First-principles data

Crystal  Theory  Remark  Reaction energy (each species adsorbed separately) [eV]
reaction of adsorbed cyclo[C(CC)CHCHC(CH<sub>2</sub>)CHCH] with adsorbed O to adsorbed cyclo[C(CC)CHCHC(CH)CHCH] and OH on Ru(0001)  r2SCAN+rVV10//rev-vdW-DF2  not checked against measurements  0.76
*CHNH<sub>2</sub> → *CNH<sub>2</sub> + *H over Rh(111)  r2SCAN+rVV10//rev-vdW-DF2  not checked against measurements; the slab's lower magnetic state isn't used  -0.52